Calculated properties

We ran r²SCAN on Sc₅TaRh₆ [Cmmm] and found that its enthalpy of formation is -0.95 eV/atom.